With r2SCAN, we obtain for Ac<sub>3</sub>CoO<sub>6</sub> (Cmc2<sub>1</sub>) a formation energy per atom of -3.04 eV per atom.

Calculations on 6H-SrMnO3 (P63/mmc) with r2SCAN yield a formation energy per atom of -2.62 eV per atom.